DFT results

When a neutral missing In atom (v_{In}) (site 2 of 3) in ordered In0.75Ga0.25P [#1] (32-atom simulation cell, with respect to the elemental phases) is calculated with DFT (PBEsol), the defect formation energy is 4.1 eV.
When Cu at the Mg position (Cu_{Mg}) in MgB2TiO6 [#148] (Cu doping level: 25%) is calculated with DFT (PBEsol), the lattice constant a is 4.653 Å, the lattice constant c is 14.48 Å, the mean distance from the doped site to its 6 nearest neighbours is 2.107 Å and the change in volume per atom is -0.425 %.